Simulation summary

DFT-r2SCAN predicts that Ge substituting for Si (8-fold site) in Sr3Si5 (P31m) (1 in 15) has a density of states within about 0.4 eV of the Fermi level of 0.290 states/eV per atom.
r2SCAN+rVV10 gives Ti6NO (R-3) a density of states within about 0.4 eV of the Fermi level of 0.639 states/eV per atom.
DFT-r2SCAN predicts that a neutral native Y interstitial (Y_{i}) in yttrium palladium silicide (YPd2Si) (P63/mmc) (32-atom simulation cell) has a density of states within about 0.4 eV of the Fermi level of 0.483 states/eV per atom.
DFT-HSE06 predicts that platinum tantalum selenide (PtTa2Se6) (C2/m) has a density of states within about 0.4 eV of the Fermi level of 0.120 states/eV per atom.